DFT results

compound, symmetry, system, functional, remark, result
Cu2MgO4, I4_1/amd, -, r2SCAN+U, -, mean atomic volume 11.2 Å3/atom
Pd13B2, P-1, -, r2SCAN, -, modulus of rigidity (G) 38 GPa; modulus of elasticity in tension 105 GPa
MgP2, P4_12_12, -, "the study of doping limits (r2SCAN, against HSE06's band edges)", -, p-type Fermi-level pinning energy above the valence-band maximum 0.04 eV; CBM energy minus n-type Fermi-level pinning energy -0.27 eV
zeta-Fe2N-type vanadium hemicarbide, -, dilute Ta impurity, r2SCAN, -, Ta solution enthalpy -0.04 eV; E_sol(Ta) at the solubility limit 0.46 eV; V(cell with one Ta solute) − V(pristine cell) 4.9 Å³
RuTlSn4, Cmcm, -, r2SCAN+rVV10, -, mean atomic volume 24.2 Å3/atom
Cd5SeS4, I-4m2, -, r2SCAN+rVV10, -, Eb (hydrogenic donor) 24.4 meV; effective Bohr radius of a hydrogenic donor 32.3 Å; effective static dielectric constant seen by a point charge 9.1
Cu3TaTeSe3, R3m, -, HSE06+D3, -, ΔHf -0.47 eV per atom
SiAsTe3, R-3, -, HSE06, -, computed band gap Eg 1.03 eV
Y4Se3S, Cmmm, -, r2SCAN, -, magnetic moment per atom 0.00 μB/atom
LaCu3O4, Pm-3n, -, r2SCAN, -, ΔHf -1.58 eV per atom
Tl3NbO4, Imm2, -, HSE06, -, computed minimum direct energy gap 3.82 eV
Cu2GeSe2S, Cc, -, r2SCAN+rVV10, -, mass per unit volume 5.37 g/cc; energy relative to the most stable decomposition products 31 meV/atom; cohesive energy per atom 3.77 eV per atom
CsCuZrSe3, Cmcm, -, r2SCAN, -, ΔHf -1.34 eV per atom
AuZnAl, Fddd, (111) surface, r2SCAN, -, work function φ 4.33 eV
TaVCo, Amm2, -, r2SCAN, -, compression modulus 209 GPa
Ag2HgSiSe3S, Cm, -, r2SCAN+rVV10, -, ΔHf -0.32 eV per atom
molybdenum monophosphide, P-6m2, (10-11) surface, r2SCAN, -, "Ead (intact NH3, r2SCAN) -1.09 eV"
HoNiAl, P-62m, "(21-31) surface, ISPIN = 1", r2SCAN, -, E_surf 1.57 J m⁻²
wurtzite-derived Mg2SbN3, -, -, HSE06, -, computed minimum direct energy gap 2.73 eV; computed fundamental gap including spin–orbit effects 2.73 eV
Th2Al3Si4, Cmce, (001) surface, r2SCAN, -, work function φ 3.85 eV
AcAlO3, Pm-3m, face: (1 1 0), a search for surface states (r2SCAN), -, computed total extent of surface states into the band gap 0.79 eV; computed in-gap extent of occupied surface states above the bulk VBM 0.44 eV; computed extent of unoccupied surface states into the band gap 0.35 eV
orthorhombic BaZn2As2, -, (201) surface, r2SCAN+rVV10, -, E_surf 0.81 J m⁻²
KCu4Sb2, R-3m, (0001) surface, r2SCAN, -, E_surf 0.41 J m⁻²
BaZn2O3, Cmcm, -, r2SCAN, -, mass per unit volume 6.54 g/cc; energy relative to the most stable decomposition products 47 meV/atom; cohesive energy per atom 4.24 eV per atom
PdPtSi2, P2_1/m, -, r2SCAN, −0.41 eV on another face, H adsorption energy (r2SCAN) -0.748 eV
AgZn2BO4, Pmn2_1, -, a fit to the RPA's screening (on r2SCAN's bands), -, range-separation parameter 1.45 Å⁻¹
Sc16HfCo24Ir7, C2/m, (10-1) surface, r2SCAN, -, E_surf 2.04 J m⁻²
K2MoF5, Pnma, -, r2SCAN+U, -, mass per unit volume 3.36 g/cc; energy relative to the most stable decomposition products 2 meV/atom
FeGe2, I4/mcm, dilute Hg solute, r2SCAN, -, Hg solution enthalpy 1.15 eV; E_sol(Hg) at the solubility limit 1.15 eV; V(cell with one Hg solute) − V(pristine cell) 8.6 Å³
NaTl-type LiGa, -, (111) surface, r2SCAN, "on (111), N next to Li, H to Ga", r²SCAN co-adsorption energy of adjacent NH3 fragments -0.32 eV
vysotskite (palladium monosulfide), P4_2/m, -, r2SCAN+rVV10, -, compression modulus 131 GPa
LaPd6Si4, P-6m2, -, LDA, -, modulus of rigidity (G) 58 GPa; modulus of elasticity in tension 158 GPa